{"formula": "Mo3Ge(100) [Pm-3n]/AuI(001) [P42/ncm]", "xc": "r2SCAN+rVV10", "closest atomic contact across the interface [Å]": 2.64, "interfacial dipole energy [eV]": -0.99}
{"formula": "BeS(110) [F-43m]/SiO2(01-11) [P3221]", "xc": "r2SCAN+rVV10", "W_sep [J/m2]": 0.60, "closest atomic contact across the interface [Å]": 1.50, "interfacial dipole energy [eV]": -0.39}